Simulation summary

HSE06+D3(BJ) gives the neutral N vacancy in Cl4NV (P-1) (periodic cell with 36 atoms) a calculated widest gap near the Fermi level of 2.183 eV, a calculated gap between filled and empty levels of 2.183 eV, a net spin moment of the cell of 1 μB and a largest spin moment on one atom of 1.047 μB.